| Compound | Space group | Case | Functional | Remark | Result |
|---|---|---|---|---|---|
| α-aluminum oxide | - | Ni_i defect, charge state 0, defect concentration 1×10²⁰ cm⁻³, T = 300 K, within the RTA | HSE06 (partly with r²SCAN force constants) + T-matrix and Boltzmann transport | the same calculation in r2SCAN missed its lab check | phonon frequency (below which 50% of the heat is carried) 5.2 THz; phonon mean free path (below which 50% of the heat is carried) 28 nm |
| O_i in a-In-Ga-Zn-O (In:Ga:Zn = 2:1:3) | - | at a site where it rests at charge 0 as a peroxide ion, with O bonded to Zn at 1.95 Å, Zn at 2.13 Å, In at 2.24 Å, and O bonded to Zn at 2.02 Å, Ga at 2.16 Å, Zn at 2.47 Å, Fermi level at the conduction band minimum, against ½O2 | r²SCAN | a learned potential made the glass; not checked against measurements, and a related check on crystals missed; one site in one model | formation energy (charge -2) -0.65 eV |
| MoP | P-6m2 | Nb on Mo's site | r²SCAN | - | Bader charge of Nb 1.27 e; magnetic moment of Nb 0 μB; relaxation volume 3.0 Å³; shortest Nb-P distance 2.48 Å; shortest Nb-Mo distance 3.20 Å |
| the reactant complex of the gas-phase protolysis MoO(OH)2Cl2 + H2O → MoO(OH)3Cl + HCl | - | singlet | PBE0-D3(BJ)//ωB97X-D3(BJ) | not checked against measurements | enthalpy at 298 K relative to the separated reactants -37.8 kJ/mol |
| (V_N + F) near the interface of GaN(1-100) with overlying SiO2 | - | located in GaN, interface 1 at a distance of 0.5 Å | HSE | one site in one model; shallow levels aren't counted | stable charge with the Fermi level at the VBM of GaN 2 e; stable charge with the Fermi level at the CBM of GaN 0.00 e |
| monoclinic hafnia | - | v_O–Sr_Hf complex, charge -1, spin 1/2, on the O site with 3 Hf at a mean 2.08 Å, about C1 symmetry, nucleus: Hf with 6 O at 1.98 to 2.24 Å, 3.56 Å from the atom with the most spin | PBEsol on HSE06 geometries | - | net spin on the atom (in its Voronoi cell) 0.216 electrons |
| silicon–carbon bond rupture by F⁻ together with NH4⁺ in water for the Si(OSiH3)2(OH)–CH3 cluster representing a low-k organosilicate | - | adduct-free direct pathway, 1 M etchant as a preformed complex, 3 added explicit waters | B3LYP-D4/C-PCM | this method missed its lab check | Gibbs energy rise at 25 °C (between the two points that set ωB97M-V's barrier) 204.3 kJ/mol |
| InP (indium(III) phosphide) | - | C_P–C_P complex, charge +1, spin 1/2, about Cs symmetry, nucleus: P with 4 In at 2.54 to 2.60 Å, 2.56 Å from the atom with the most spin, mean of 2 alike | DD-PBE0 on HSE06 geometries | this charge is never the stable one; the isotropic part lacks core polarization | isotropic ³¹P hyperfine coupling a 65.2 MHz; axial ³¹P hyperfine coupling b (A∥ = a + 2b) 15.1 MHz |
| quartz (silicon dioxide) | #154 | v_Si–S_O complex, charge state +1, total spin 1/2, approximate point group C1 | HSE | this charge is never the stable one | net spin on all the O atoms 0.45 electrons; net spin on all the S atoms 0.53 electrons; net spin on all the Si atoms 0.01 electrons |
| interstitial Cl in amorphous Ga-Zn-O with an Ga/Zn atomic ratio of 1/1 | - | site average | r²SCAN | a learned potential made the glass; not checked against measurements; a lower hop is often missed; one hop doesn't show how mobile it is | lowest single-hop barrier (charge -1, Cl moves to another place) 1.30 eV |
| the reaction CCHCHC* → 2 CHC* on Ir(100) | - | - | rev-vdW-DF2 | this method missed its lab check | activation barrier from the adsorbed reactant 1.30 eV |
| gas-phase oxidative addition of CH4 to Co(CO)3 to form CoH(CH3)(CO)3 | - | - | transition-state theory with Eckart tunneling on ωB97M-V//ωB97X-D3(BJ) | this method missed its lab check on rates; may be far slower at low pressure | log10 of the rate constant in cm³ molecule⁻¹ s⁻¹ (100 °C, high-pressure limit) -24.7; log10 of the rate constant in cm³ molecule⁻¹ s⁻¹ (200 °C, high-pressure limit) -22.0; log10 of the rate constant in cm³ molecule⁻¹ s⁻¹ (300 °C, high-pressure limit) -20.3; log10 of the rate constant in cm³ molecule⁻¹ s⁻¹ (400 °C, high-pressure limit) -19.0 |
| BN | F-43m | interstitial N, charge 0, D2 but nearly D2d symmetry, atom: the defect's N, with 1 N and 2 B as neighbours | r²SCAN | - | on-site force constant (stiffest axis, with all other atoms held) 87.7 eV/Å²; on-site force constant (middle axis, with all other atoms held) 56.8 eV/Å²; on-site force constant (softest axis, with all other atoms held) 14.3 eV/Å² |
| a-InGaZnO (In:Ga:Zn = 2:3:1) | - | In atom (bonded to 6 O at 2.17 to 2.28 Å), sample 8, generated by quenching, no defect introduced | r²SCAN with semicore states | such values missed their lab check, which had only other elements; a learned potential made the glass; the sign means little, as η is near 1 | quadrupole coupling C_Q of ¹¹⁵In 97 MHz |
| bare W(110) | - | C atom (bonded to 3 H and C; 2.8 Å above the adsorbate-free surface's top heavy atom) of intact adsorbed ZnEt2, coverage 0.88 per nm² | PBEsol ΔSCF on r²SCAN+rVV10 geometries | its lab check passed, but had no case like this; at best metastable, as a reacted form is lower | core-level C 1s binding energy (from the Fermi level, calibrated to one measured line) 284.38 eV |
| Mn lattice diffusion in face-centred cubic Rh | - | - | r²SCAN | this method missed its lab check | activation energy including any defect formation 3.62 eV |
| amorphous Ga-Zn-O with Ga:Zn = 2:1 | - | Ga atom (bonded to 5 O at 1.83 to 2.08 Å), sample 3, generated by quenching, no defect introduced | r²SCAN with semicore states | such values missed their lab check; a learned potential made the glass | quadrupole coupling C_Q of ⁷¹Ga -18.6 MHz |
| bare TiO2(110) in the rutile structure | - | ordered monolayer of the phosphonic acid C12H24F3O3P (R-PO(OH)2 → RPO3H* + H*, R = 12,12,12-trifluorododecyl, H* on a surface anion), coverage 3.92 molecules nm⁻², 3 per surface cell | rev-vdW-DF2 | this kind of calculation missed its lab check; sensitive to the slab's thickness; not every molecule is bonded to the surface; protons moved, so the layer isn't quite the equation's product | monolayer thickness (from the uncoated surface's top atom to the molecules', not counting H) 14.9 Å |
| Cu growth on Cu(111) by thermal ALD from Cu(P(CH3)3)(acetylacetonate) and then (CH3)3CNH2 | - | doses: 10 Pa for 2 s then 100 Pa for 10 s, with 5 s purges, acac: acetylacetonate | a mean-field microkinetic model on optB88-vdW//rev-vdW-DF2 (worse than guessing on published processes) | this model missed its lab check; the model has no sink for the precursor's carbon, so any that stays limits growth; near this end, growth that counts as self-limited may still rise with the dose | lowest temperature of the ALD window (scanned from 50 to 400 °C) 175 °C |
| amorphous In-Ga-Zn oxide (In:Ga:Zn = 4:1:1) | - | O atom (bonded to 2 In, 1 Ga and 1 Zn; 3.35 Å from the defect) at interstitial H (charge +1; as a hydroxyl; nearest metals Ga at 2.7 Å, Ga at 2.7 Å, In at 2.8 Å, In at 2.8 Å and In at 3.0 Å) | LAK on r²SCAN geometries | such values missed their lab check; a learned potential made the glass | quadrupole coupling C_Q of ¹⁷O 1.96 MHz |
| 4H-SiC | P63mc | Na on C's site, 4H polytype, hexagonal (h) C site, charge +2, 1 unpaired electron, Na relaxed off the site, like an interstitial beside a vacancy, no free-carrier scattering, 1e20 defects/cm³, averaged over directions | HSE06 (partly with r²SCAN force constants) + T-matrix and Boltzmann transport | the same calculation in r2SCAN missed its lab check on dopants that give free carriers; the defect's scattering is probably a little low; leaves out scattering by the defect's spin or reorientation; may not be converged in the phonon mesh; from a small supercell, whose images affect the defect strongly; rough, as a distortion around the defect is nearly unstable | lattice thermal conductivity at 300 K (with only the defect's force-constant change) 143 W/(m K) |
| WF6 adsorbed on fluorinated bixbyite In2O3(111) with 10.1 F per nm² | - | molecular adsorption, coverage 0.56 nm⁻² | ωB97M-V//r²SCAN+rVV10 | not checked against measurements; one of several forms of this termination; a bond of the surface opens | adsorption energy (negative if bound) -1.08 eV |
| reaction Ni(tmeda)* → Ni(CH3N(CH2)CH2CH2N(CH3)CH3)* + H* on Al-terminated NiAl(100) | - | tmeda: tetramethylethylenediamine | harmonic transition-state theory on rev-vdW-DF2 | this method missed its lab check on barriers; the barrier may be too low, as DFT didn't follow the whole path | log10 of the forward rate constant in s⁻¹ (200 °C) 2.0; log10 of the forward rate constant in s⁻¹ (300 °C) 3.9; log10 of the forward rate constant in s⁻¹ (400 °C) 5.3; log10 of the backward rate constant in s⁻¹ (300 °C, per site at unit coverages) -3.7 |
| intermetallic RuTi | #221 | Mn_Ti defect | RPBE on r²SCAN geometries | not checked against measurements; may not be converged with the cell's size | solution energy (against bulk Mn and bulk Ti) 1.36 eV |
| reaction MoO2(acac)2* + O* → MoO2(acac)* + CH3C(O)2CHC(CH3)O* on Mo(111) | - | acac: acetylacetonate | rev-vdW-DF2 | this method puts whole depositions too far uphill | reaction energy (each species adsorbed separately) -0.54 eV |
| Au (gold) | #225 | S substituting for Au at an intrinsic stacking fault (ISF) on (111), ΔE = E(site) − E(bulk site) | RPBE on rescaled r²SCAN geometries (VASP) | not checked against measurements; a lower structure may be missing | site energy (1.2 Å from the fault's middle, in hexagonal stacking) -0.112 eV; site energy (3.6 Å from the fault's middle, in cubic stacking) -0.034 eV |
| vanadium at the coincidence boundary joining the (110) planes of molybdenum and body-centred cubic tantalum | - | solute on the most open Mo site, 0.63 nm² per solute atom, 9:8 surface-cell match, 19.5° rotation, Ta strain 1.1% and 1.1% | r²SCAN | not checked against measurements; an idealized interface, with no sites tried inside the Ta; an atom of the conductor has entered the other material | segregation energy from a substitutional site in bulk Mo (negative if bound) 0.40 eV |
| the gas-phase ligand exchange Mo(CH2CHCH2)Cp(CO)2 + GeH4 → MoHCp(CO)2 + GeH3CH2CHCH2 | - | - | transition-state theory with Eckart tunneling on ωB97M-V//ωB97X-D3(BJ) | not checked against measurements | log10 of the rate constant in cm³ molecule⁻¹ s⁻¹ (100 °C, high-pressure limit) -36.3; log10 of the rate constant in cm³ molecule⁻¹ s⁻¹ (200 °C, high-pressure limit) -31.5; log10 of the rate constant in cm³ molecule⁻¹ s⁻¹ (300 °C, high-pressure limit) -28.3; log10 of the rate constant in cm³ molecule⁻¹ s⁻¹ (400 °C, high-pressure limit) -26.0 |
| C (carbon) | #227 | Pd_C defect, total magnetic moment 2 μB for q = 0 and 3 μB for q = -1 | HISS | the spin is unsure; this method missed its lab check | transition level above valence band (0/-1) 3.79 eV; transition level below conduction band (0/-1) 2.23 eV |
| a-InGaZnO (In:Ga:Zn = 2:1:2) | - | O atom (neighbours Ga at 1.90 Å (which has 4 O), Zn at 2.02 Å (4 O), In at 2.13 Å (5 O), In at 2.32 Å (5 O); 1.67 Å from the defect) at an O vacancy (charge +2; the missing O was bonded to 2 In, 1 Ga and 1 Zn; nearest metals Ga at 1.6 Å, Zn at 2.1 Å, In at 2.6 Å, In at 2.8 Å and Zn at 3.4 Å), spectrum broadened by 1 eV, photon energies calibrated using the experimental ZnO peak | LAK with a full core hole on r²SCAN geometries | such values missed their lab check; a learned potential made the glass | onset of the O K-edge absorption (where the cross-section reaches 0.25 Mb) 531.97 eV; centroid of the O K-edge absorption (over 528 to 548 eV) 538.71 eV; peak energy of the O K-edge absorption (1st of 4 peaks) 534.1 eV; peak energy of the O K-edge absorption (2nd of 4 peaks) 538.9 eV; peak energy of the O K-edge absorption (3rd of 4 peaks) 544.1 eV; peak energy of the O K-edge absorption (4th of 4 peaks) 546.6 eV |
| otherwise clean AlN(10-10) | - | reaction Al(CH3)2* → AlCH3* + CH3* (decomposition of an adsorbed fragment; the group's CH3 moves to a surface Al atom that is three or more bonds from its site, and its Al atom bonds to a surface N atom that is two bonds from its site) at two bonded surface atoms (Al-H and N-Al(CH3)2), 1.23 nm² cell | rev-vdW-DF2//r²SCAN+rVV10 | not checked against measurements | reaction energy -0.32 eV; reaction energy (to the product, at the best site found) -0.58 eV |
| P42/nmc tetragonal Hf0.5Zr0.5O2, Ho on 18.8% of cation sites, compensating O vacancies on 4.69% of O sites | - | stress-free, Hf13Zr13Ho6O61 SQS supercell, one configuration | DFT-LDA | the same calculation in r2SCAN+rVV10 missed its lab check; the tetragonal cell is distorted, and is tetragonal only on average; nearer to cubic than to tetragonal | mean static permittivity (at fixed strain) 27.9; lowest principal static permittivity (at fixed strain) 25.5; middle principal static permittivity (at fixed strain) 27.2; highest principal static permittivity (at fixed strain) 31.0 |